First-principles data

calcium pyroniobate [Cmc2₁, orthorhombic] | r2SCAN meta-GGA | B/G ratio: 2.15 | speed of sound (longitudinal): 6.53 km/s | transverse acoustic velocity: 3.50 km/s | Debye velocity: 3.91 km/s | Debye temperature T_D: 495 K | minimum lattice thermal conductivity κ_min: 1.4 W/m-K
Ta₂CrAl₃ [R3̄m, rhombohedral] | r2SCAN meta-GGA | T_CW: -712 K
CuAsS2 [R-3] | r2SCAN meta-GGA | formation energy from the elements: -0.2 eV per atom
Sc₃Cu₂Ga₄ [C2/m, monoclinic] | r2SCAN meta-GGA | D(E_F): 0.46 per eV per atom